DFT results

amorphous indium gallium oxide with an atomic In:Ga ratio of 1:2, O atom (of those within 4 Å) whose 1s level changes most at an O vacancy (charge +2) / LAK with a full core hole on r²SCAN geometries (remark: such values missed their lab check; a learned potential made the glass; some sites include a lasting rearrangement of the glass) / site-averaged O K-edge XANES centroid for O coordinated by 3 Ga (8 sites, range 528–548 eV, broadening 1 eV, aligned to the experimental ZnO peak): 538.85 eV / E_centroid (O K-edge XAS, 528–548 eV, 1 eV broadening, calibrated to expt. ZnO peak, avg. of the 5 sites bonded to 2 In + 1 Ga): 538.40 eV / E_centroid (O K-edge XAS, 528–548 eV, 1 eV broadening, calibrated to expt. ZnO peak, avg. of the 6 sites bonded to 2 In + 2 Ga): 538.65 eV / E_centroid (O K-edge XAS, 528–548 eV, 1 eV broadening, calibrated to expt. ZnO peak, avg. of the 16 sites bonded to 1 In + 2 Ga): 538.56 eV / O K-edge onset shift relative to the same atom without the defect, averaged over 37 sites: -0.06 eV / displacement of the oxygen K-edge absorption threshold energy from the same atom's defect-free value, minimum over 37 sites: -1.85 eV
amorphous indium zinc oxide with an atomic In:Zn ratio of 1:5, O atom (of those within 4 Å) whose 1s level changes most at an O vacancy (charge +2) / LAK with a full core hole on r²SCAN geometries (remark: such values missed their lab check; a learned potential made the glass; some sites aren't minima in HSE06; some sites include a lasting rearrangement of the glass) / E_centroid (O K-edge XAS, 528–548 eV, 1 eV broadening, calibrated to expt. ZnO peak, avg. of the 11 sites bonded to 1 In + 3 Zn): 538.45 eV / site-averaged O K-edge XANES centroid for O coordinated by 4 Zn (9 sites, range 528–548 eV, broadening 1 eV, aligned to the experimental ZnO peak): 538.54 eV / O K-edge onset shift relative to the same atom without the defect, averaged over 25 sites: -0.16 eV / displacement of the oxygen K-edge absorption threshold energy from the same atom's defect-free value, minimum over 25 sites: -1.86 eV / O K-edge XANES onset shift vs. the same atom without the defect (max of 25 sites): 0.48 eV / standard deviation (1σ) of the O K-edge absorption onset shift over 25 sites: 0.45 eV
amorphous indium gallium oxide with an atomic In:Ga ratio of 1:5, O atom (of those within 4 Å) whose 1s level changes most at an O vacancy (charge +2) / r²SCAN with a full core hole (remark: such values missed their lab check; a learned potential made the glass; some sites aren't minima in HSE06; most sites include a lasting rearrangement of the glass) / site-averaged O K-edge XANES centroid for O coordinated by 2 Ga (4 sites, range 528–548 eV, broadening 1 eV, aligned to the experimental ZnO peak): 538.47 eV / site-averaged O K-edge XANES centroid for O coordinated by 3 Ga (20 sites, range 528–548 eV, broadening 1 eV, aligned to the experimental ZnO peak): 538.67 eV / E_centroid (O K-edge XAS, 528–548 eV, 1 eV broadening, calibrated to expt. ZnO peak, avg. of the 4 sites bonded to 2 In + 2 Ga): 538.47 eV / E_centroid (O K-edge XAS, 528–548 eV, 1 eV broadening, calibrated to expt. ZnO peak, avg. of the 6 sites bonded to 1 In + 2 Ga): 538.65 eV / O K-edge onset shift relative to the same atom without the defect, averaged over 38 sites: -0.07 eV / displacement of the oxygen K-edge absorption threshold energy from the same atom's defect-free value, minimum over 38 sites: -2.02 eV
amorphous phase of In-Ga-Zn-O with 1:1:4 cation stoichiometry, O atom (of those within 4 Å) whose 1s level changes most at an O vacancy (charge 0) / r²SCAN with a full core hole (remark: such values missed their lab check; a learned potential made the glass; some sites may ionize in a larger cell; some sites include a lasting rearrangement of the glass) / E_centroid (O K-edge XAS, 528–548 eV, 1 eV broadening, calibrated to expt. ZnO peak, avg. of the 5 sites bonded to 1 Ga + 3 Zn): 538.56 eV / E_centroid (O K-edge XAS, 528–548 eV, 1 eV broadening, calibrated to expt. ZnO peak, avg. of the 3 sites bonded to 2 In + 2 Zn): 538.50 eV / center of gravity of the O K-edge absorption from 528 to 548 eV (mean of the 3 sites coordinated to 1 In, 1 Ga and 2 Zn, with 1 eV broadening, energy scale calibrated to the measured ZnO peak): 538.70 eV / site-averaged O K-edge XANES centroid for O coordinated by 4 Zn (5 sites, range 528–548 eV, broadening 1 eV, aligned to the experimental ZnO peak): 538.48 eV / O K-edge onset shift relative to the same atom without the defect, averaged over 25 sites: -0.21 eV / displacement of the oxygen K-edge absorption threshold energy from the same atom's defect-free value, minimum over 25 sites: -0.70 eV
amorphous phase of In-Ga-Zn-O with 1:4:1 cation stoichiometry, O atom (of those within 4 Å) whose 1s level changes most at an O vacancy (charge 0) / r²SCAN with half a core hole (remark: such values missed their lab check; a learned potential made the glass; some sites may ionize in a larger cell; some sites include a lasting rearrangement of the glass) / E_centroid (O K-edge XAS, 528–548 eV, 1 eV broadening, calibrated to expt. ZnO peak, avg. of the 8 sites bonded to 1 In + 2 Ga): 538.88 eV / center of gravity of the O K-edge absorption from 528 to 548 eV (mean of the 3 sites coordinated to 1 In, 1 Ga and 1 Zn, with 1 eV broadening, energy scale calibrated to the measured ZnO peak): 538.94 eV / O K-edge onset shift relative to the same atom without the defect, averaged over 32 sites: -0.37 eV / displacement of the oxygen K-edge absorption threshold energy from the same atom's defect-free value, minimum over 32 sites: -1.37 eV / O K-edge XANES onset shift vs. the same atom without the defect (max of 32 sites): 0.64 eV / standard deviation (1σ) of the O K-edge absorption onset shift over 32 sites: 0.40 eV
amorphous In-Ga-Zn oxide (In:Ga:Zn = 3:1:1), hydroxyl's O at interstitial H (charge +1) / r²SCAN with half a core hole (remark: such values missed their lab check; a learned potential made the glass; some sites aren't minima in HSE06; some sites include a lasting rearrangement of the glass) / O K-edge XAS centroid (528–548 eV, 1 eV broadening, calibrated to the measured ZnO peak, averaged over 32 sites): 539.96 eV / lowest O K-edge XAS centroid among 32 sites (528–548 eV window, 1 eV broadening, aligned to the experimental peak of ZnO): 539.45 eV / centre of gravity of the oxygen K-edge X-ray absorption from 528 to 548 eV, with 1 eV broadening and the energy scale set by the measured ZnO peak, largest of 32 site values: 540.58 eV / 1σ of the O K-edge XANES centroid (N = 32 sites): 0.27 eV / E_centroid (O K-edge XAS, 528–548 eV, 1 eV broadening, calibrated to expt. ZnO peak, avg. of the 5 sites bonded to 2 In + 1 Zn): 539.99 eV / site-averaged O K-edge XANES centroid for O coordinated by 3 In (13 sites, range 528–548 eV, broadening 1 eV, aligned to the experimental ZnO peak): 539.87 eV